wurtzite AlN, H–Y defect pair (H_i–Y_Al), Cs geometry, charge q = +1 by DFT-r2SCAN => hydrogen–nitrogen bond distance in the defect center 1.022 angstrom, H···A distance (A = nearest acceptor faced by the defect H, here N) 2.108 angstrom, total magnetic moment (spin contribution) 0 Bohr magnetons